Computed values

At the ωB97X-D3(BJ) level, the gas-phase reaction GeCl₄ + CH₃OH → GeCl₃OCH₃ + HCl shows a Ge-O distance (new bond in the first product) of 1.74 Å, a Ge-O Mayer bond order (new bond in the first product) of 1.12, a Hirshfeld charge on the Ge in the first product of 0.48 e, a H-Cl distance (new bond in the second product) of 1.28 Å and a H-Cl Mayer bond order (new bond in the second product) of 0.99.

According to r2SCAN+rVV10, a gain peak (mostly the symmetric stretch of H bonded to B and Si) in the infrared difference spectrum (after less before, reacting groups only, field normal to the surface, 20 cm-1 line width) of the step B2H6(g) → BH3* + BH3(g) (at the two atoms of one dimer (bare Si and bare Si)) on (001) face of silicon (2×1 structure, rest of the surface covered with H) (2.4 nm² cell) (remark: the product may have lower forms) has a harmonic wavenumber of 1730 cm-1.

At the r2SCAN meta-GGA level, a freestanding 2.87 nm (100) film of NiSi₂ (Fm-3m) (21 atomic layers, both faces Si-terminated, 300 K, current along [001]) (remark: not checked against measurements) shows a ballistic conductance per width (Fermi level shifted by -0.2 eV) of 17.9 G₀/nm, a ballistic conductance per width (Fermi level shifted by -0.1 eV) of 19.2 G₀/nm, a ballistic conductance per width (Fermi level shifted by +0.1 eV) of 21.5 G₀/nm and a ballistic conductance per width (Fermi level shifted by +0.2 eV) of 21.3 G₀/nm.

According to LAK on r2SCAN geometries, an O atom (bonded to 2 In and 1 Ga; to 2 In, 1 Ga and 1 Zn without the defect; 2.46 Å from the defect) at an O vacancy holding one H (charge +1; as H on metal; the missing O was bonded to 2 In, 1 Ga and 1 Zn; nearest metals In at 2.1 Å, Zn at 2.2 Å, Ga at 2.2 Å, In at 2.8 Å and Ga at 3.3 Å) in amorphous InGaZnO₄ cooled from the melt at 3 K/ps (remark: such values missed their lab check; a learned potential made the glass; includes a lasting rearrangement of the glass) has a quadrupole coupling C_Q of ¹⁷O of -3.00 MHz.

At the RPBE level, the clean RuO₂(110) surface with an adsorbed Ir_5 cluster (unreacted with the surface) (remark: the same calculation in r2SCAN+rVV10 missed its lab check; the slab's magnetism may be an artefact) shows an energy of the heaped or upright form less the flat-lying form of -1.26 eV.

According to PBE0-D3(BJ), the gas-phase reaction InMe2Cl + HF → InMe2F + HCl (remark: not checked against measurements) has a reaction enthalpy at 298 K of 52.4 kJ/mol and a reaction entropy at 298 K and 1 bar of 8 J/(mol K).

According to transition-state theory on HSE06-D3(BJ)//r2SCAN+rVV10, the reaction N-H* + HfCp(OMe)3 → N-Hf(C5H5)(OMe)2* + MeOH (HfCp(OMe)3 = (cyclopentadienyl)trimethoxohafnium) at a full inhibitor layer of acetylacetone (enol) (bound by Hacac + NH2* → C5H7O2* + NH3; 3.4 per nm²) on amorphous Si3N4 with 4.3 NH2 and 4.3 NH per nm² (1.16 nm² cell, gas at 10 Pa) (remark: not checked against measurements; from a constrained structure, not a true saddle; its edge-sharing tetrahedra may be unusually reactive; one patch of a glass that a learned potential made; the slab has a lower form; with estimated vibrations) has a log10 of the rate constant of the reaction from the adsorbed state in s⁻¹ (250 °C) of -36.1.

According to RPBE//rev-vdW-DF2, [Mo(cyclo-CCHCHCHCH)(CO)₂(NO)] adsorbed on the (111) surface of molybdenum (remark: the same calculation in rev-vdW-DF2 missed its lab check) has a formation energy (against Mo(s), CH4(g), H2O(g), NH3(g) and H2(g)) of 10.58 eV.

According to r2SCAN meta-GGA, a niobium substitutional on gallium in GaAs (neutral, 2 unpaired electrons) has a displacement of Nb from the lattice site of 0.01 Å.

According to GGA-PBEsol, the band of the O-C stretch of CH3 bonded to O (mixed with the skeletal bend at Si bonded to C and three O; 2 modes per cell) at the reacting site after the step O-H* + Si(nPr)(OMe)3 → O-Si(nPr)(OMe)2* + MeOH on (101) surface of α-cristobalite SiO₂ with 4.9 Q³ silanols/nm² (1.6 nm² cell) (remark: such values missed their lab check in r2SCAN+rVV10; the product may have lower forms) has a harmonic wavenumber (intensity-weighted mean) of 1080 cm-1.

At the transition-state theory on optB88-vdW//r2SCAN+rVV10 level, H2O adsorbed on a full inhibitor layer of methanesulfonic acid (bound by MeSO3H + OH* → CH3SO3* + H2O; 4.2 per nm²) on amorphous HfO2 with 6.7 OH per nm² (1.19 nm² cell, gas at 10 Pa) (remark: r2SCAN+rVV10 missed its lab check on layers' densities and losses; one patch of a glass that a learned potential made) shows a log10 of the equilibrium fractional coverage by the intact molecule, ignoring reactions (250 °C) of -4.3.

According to HSE06 hybrid DFT, Tc on Si's site in 4H-SiC (P63mc) (in its lowest form at each charge) (remark: not checked against measurements) has a change in formation energy at a hydrostatic volume change of -1.5% (charge -1, Fermi level at the valence band top) of 150 meV, a change in formation energy at a hydrostatic volume change of +1.5% (charge -1, Fermi level at the valence band top) of -146 meV, a change in formation energy at -2% biaxial strain in the (001) plane (charge -1, Fermi level at the valence band top) of 274 meV, a change in formation energy at +2% biaxial strain in the (001) plane (charge -1, Fermi level at the valence band top) of -451 meV, a change in formation energy at -1% strain under uniaxial stress along [100] in the most favourable orientation (charge -1, Fermi level at the valence band top) of 0 meV and a change in formation energy at +1% strain under uniaxial stress along [100] in the most favourable orientation (charge -1, Fermi level at the valence band top) of -110 meV.

At the optB88-vdW//rev-vdW-DF2 level, the elementary step cyclo[CH(SiCl₃)CHCHCHCH]* → cyclo[CH(SiCl₂)CHCHCHCH]* + Cl* on the Ni/Si-terminated NiSi(111) surface (remark: not checked against measurements) shows a reaction energy (each species adsorbed separately) of -1.05 eV.

At the rev-vdW-DF2//r2SCAN+rVV10 level, the reaction [C2H5O]* + HfCl4 → Cl* + [C2H5O]HfCl3 at a full inhibitor layer of ethanol (bound by EtOH → C2H5O* + ½ H2; 6.7 per nm²), less one molecule per cell, on W(110) (clean surface) (1.48 nm² cell) (remark: not checked against measurements; from a constrained structure, not a true saddle; the reference layer relaxed to a lower form; the top may be a constrained point on the way into the layer) shows a transition-state energy (relative to the separated reactants) of 0.84 eV.

According to rev-vdW-DF2, the reaction CH3N(C)CH2C* → CH3N(C)CHC* + H* on Ni(111) (remark: this method missed its lab check) has an activation barrier from the adsorbed reactant of 0.94 eV.

At the B2GP-PLYP-D3(BJ)//ωB97X-D3(BJ) level, the gas-phase dissociation NEt → CH3CHN + H (parent molecule: ethylnitrene) (remark: not checked against measurements) shows a bond dissociation energy at 0 K of 1.25 eV.

According to scalar-relativistic Hartree-Fock, the copper–lutetium neutral-atom pair in isolation (lowest electronic state found, spin-unrestricted) (remark: unlike r2SCAN's) has a net number of unpaired spins (2 Å apart) of 2.

According to HSE06 on r2SCAN geometries, LiTaO₃ (R3c) (LiNbO3-type structure, in uniaxial strain normal to (0001), lateral lattice held) (remark: not checked against measurements; in r2SCAN an instability sets in before the peak) has an ideal strength in uniaxial strain (estimated at r2SCAN's peak strain) of 29.6 GPa.

At the rev-vdW-DF2 level, the reaction BO* → B* + O* on Al-terminated RuAl(100) (remark: this method missed its lab check) shows an activation barrier from the adsorbed reactant of 1.89 eV.

According to ωB97M-V//r2SCAN+rVV10, the reaction In* + 3 F* + Zn(C2H5)2(g) → In vacancy + InF2(C2H5)(g) + ZnF(C2H5)(g) at a top In atom (originally bonded to 3 O and 3 F) on fluorinated bixbyite In2O3(111), with 3.4 F per nm² (1.78 nm² cell) (remark: r2SCAN+rVV10 missed its lab check on which materials etch) has an overall reaction energy per atom removed of 5.82 eV.

At the r2SCAN meta-GGA level, an O atom (bonded to 3 Ga; 3.68 Å from the defect) at interstitial H (charge -1; as H on metal; nearest metals Ga at 1.5 Å, Ga at 1.8 Å, Ga at 3.0 Å, Ga at 3.1 Å and Ga at 3.2 Å) in amorphous Ga-Zn-O with Ga:Zn = 5:1 (remark: such values missed their lab check; a learned potential made the glass; usually not the lowest form at this charge) shows a quadrupole coupling C_Q of ¹⁷O of 6.11 MHz and a field-gradient asymmetry η of 0.30.

At the HSE06 hybrid DFT level, wurtzite AlN with In on 8.33% of the cation sites, with the dopants filling whole columns along c (stress-free, Al44In4N48 cell) (remark: this method missed its lab check) shows a calculated band gap (counting any defect levels) of 4.90 eV.

At the DFT-LDA level, perovskite SrTiO₃ with 1 Ti replaced by Y and 1 O by F in a supercell of 8 formula units (lowest arrangement found, stress-free, space group P1, pseudocubic axes a ≤ b ≤ c, single domain at 0 K and fixed strain) (remark: the same calculation in r2SCAN+rVV10 missed its lab check; the cell is polar, so this may be a frozen ferroelectric's response; omits the quantum motion that keeps real SrTiO3 non-polar) shows a lowest principal static permittivity of 48.8, a middle principal static permittivity of 62.5 and a highest principal static permittivity of 77.0.

At the ωB97M-V//ωB97X-D3(BJ) level, gas-phase elimination of atomic chlorine from CHCl₂I⁺ yielding CHClI⁺ (remark: not checked against measurements) shows a dissociation energy at 0 K of 1.41 eV.

At the harmonic transition-state theory on RPBE//rev-vdW-DF2 level, *SiI₃N(CH₃)₂ → *SiI₂N(CH₃)₂ + *I on t-WSi₂(112) (tetragonal phase, Si-terminated) (remark: the reactant is unbound in this method, so this means little) shows a log10 of the forward rate constant in s⁻¹ (200 °C) of 10.1, a log10 of the forward rate constant in s⁻¹ (300 °C) of 10.6 and a log10 of the forward rate constant in s⁻¹ (400 °C) of 10.9.

At the rev-vdW-DF2 level, CH3C(C)C(CH)CH3 adsorbed on Ru(10-11) (remark: this method missed its lab check) shows a formation energy (against CH4(g) and H2(g)) of 3.42 eV.

According to transition-state theory on ωB97M-V//PBE0-D3(BJ) with Lindemann falloff, the gas-phase reaction SiH2I2 → SiHI + HI (remark: this method missed its lab check on main-group rates; the saddle lies below the separated products) has a log10 of the rate constant in s⁻¹ (300 °C, in 100 Pa of N2) of -8.7.

According to r2SCAN+rVV10, anatase TiO2 ((101) film at +2% biaxial strain, space group C2/m) (remark: not checked against measurements) has a share of O in the valence band edge of 0.98 and a share of Ti in the conduction band edge of 0.98.

At the LAK on r2SCAN geometries level, an In atom (bonded to 5 O; 3.04 Å from the defect) at interstitial H (charge +1; as a hydroxyl; nearest metals In at 2.6 Å, In at 2.6 Å, Zn at 2.7 Å, Zn at 2.8 Å and Zn at 3.0 Å) in amorphous In-Zn oxide (In:Zn = 2:1) (remark: such values missed their lab check, which had only other elements; a learned potential made the glass; includes a lasting rearrangement of the glass) shows a quadrupole coupling C_Q of ¹¹⁵In of -393 MHz.

At the r2SCAN on HSE06 geometries level, F on O's site next to a vacancy of O in α-Al2O3 (R-3c) (charge 0, spin 1/2, about C1 symmetry, nucleus: O with 4 Al at 1.85 to 2.02 Å, 3.05 Å from the atom with the most spin) shows a quadrupole coupling eQVzz/h of ¹⁷O of 2.44 MHz and a net spin on the atom (in its Voronoi cell) of 0.038 electrons.

According to HSE06 hybrid DFT, a nitrogen substitutional on germanium in zinc blende Ge₀.₅Si₀.₅ (remark: a charge may not be stable; this method missed its lab check) has a transition level above valence band (+1/0) of 0.07 eV and a transition level below conduction band (+1/0) of 1.02 eV.

At the r2SCAN+rVV10 level, the reaction Zr* + 4 F* + SiH4(g) → Zr vacancy + ZrHF3(g) + SiH3F(g) at a top Zr atom (originally bonded to 6 F) on (100) face of β-ZrF₄ (1.54 nm² cell) (remark: this method missed its lab check on which materials etch) shows an overall reaction energy per atom removed of 4.55 eV.